Compound & Space group & Method & Remark & Energy relative to the composition-weighted average of BaHfAu$_2$Ga$_2$ and BaZrAu$_2$Ga$_2$ in their P$\bar{6}$m2 forms [meV atom⁻¹] \\
\hline
Ba$_2$HfZrAu$_4$Ga$_4$ & Imm2, No. 44 & r²SCAN+SOC & doubtful: it includes the strain energy of another functional's geometry & -0.021 \\